When a neutral Te vacancy (4-fold site) in Cu2ZrSTe2 [P-1] (24-atom cell, from the pure elements) is calculated with MACE-MPA-0 (machine-learned potential), the formation energy is 2.37 eV. We ran WC on orthorhombic intermetallic In2Sn5 [Immm, #71] and found that its theoretical energy gap is 0.00 eV. We ran TASK on C substituting for H (9-fold site) in PuH3 [P63/mmc] (16.7% C) (remark: not the ground state) and found that its density of states within about 0.4 eV of the Fermi energy is 0.739 states/eV per atom, its degree of spin polarisation around EF is 94.83 %, its total spin moment per cell is 8.996 μB and its maximum spin magnetic moment on a single atom is 4.724 μB. We ran GGA-PBEsol on NbPd3Zn2 [P4/mmm] and found that its bulk modulus K is 183 GPa. We ran HSE on a W_{Si} center in thortveitite-type In2Si2O7 (W doping level: 16.7%) and found that its theoretical widest gap in the density of states around EF is 3.444 eV, its theoretical gap between the highest occupied and lowest unoccupied levels is 0.667 eV, its total spin moment per cell is 2 μB and its maximum spin magnetic moment on a single atom is 0.913 μB. We ran HSE12 on a Ga_{Si} center (next to 1 Si, 5 Ti and 3 Zr) in monoclinic Zr2Ti3Si4 (zirconium titanium silicide) [P2_1/c, #14] (1 in every 16 substituted) and found that its density of states within about 0.4 eV of the Fermi energy is 0.427 states/eV per atom. We ran HISS on a Sn_{Al} center in tetragonal intermetallic CoGa4Al [I4/mcm, #140] (1 in every 4 substituted) and found that its density of states within about 0.4 eV of the Fermi energy is 0.222 states/eV per atom. When a neutral v_{O} center (next to 2 Ti and 1 V) in monoclinic Ti2VO5 (titanium vanadium oxide) [C2/c, #15] (supercell of 32 atoms) is calculated with CAM-B3LYP, the theoretical widest gap in the density of states around EF is 3.394 eV, the theoretical gap between the highest occupied and lowest unoccupied levels is 3.394 eV, the total spin moment per cell is 12 μB and the maximum spin magnetic moment on a single atom is 2.237 μB. When a C_{B} center in monoclinic IrNi2InB (iridium nickel indium boride) [P2/m, #10] (1 in every 6 substituted) is calculated with HSE, the density of states within about 0.4 eV of the Fermi energy is 0.340 states/eV per atom. When a Sb_{W} center in cubic W [Im-3m, #229] (1 in every 32 substituted) is calculated with HSE (remark: doubtful: it includes the strain energy of another functional's geometry), the substitution energy is 1.90 eV. We ran OFR2 on Sb substituting for Te (site 2 of 2) in NbWSe3Te [P3m1] (1 in 6) and found that its density of states within about 0.4 eV of the Fermi energy is 0.554 states/eV per atom. We ran r²SCAN on an Al_{Mg} center in tetragonal Mg2Sc2Ir4B (magnesium scandium iridium boride) [I4/mmm, #139] (1 in every 8 substituted) and found that its density of states within about 0.4 eV of the Fermi energy is 0.268 states/eV per atom. We ran HISS on Ag4SiSe4 [Cm] and found that its theoretical energy gap is 1.30 eV. We ran PET-OMat-S (machine-learned potential) on tetragonal Cd2SnSiAs4 [I-4, #82] and found that its frequency of the lowest Γ-point optical mode (negative values denote imaginary frequencies) is 41.46 cm^-1. We ran GGA-PBEsol on tetragonal Ba2ScPd4Sb3 (barium scandium palladium antimonide) [P-4m2, #115] and found that its ΔEf is -0.86 eV/atom. We ran HSE on monoclinic Cd3S2Se [Cc, #9] and found that its average volume per atom is 26.7 Å³/atom.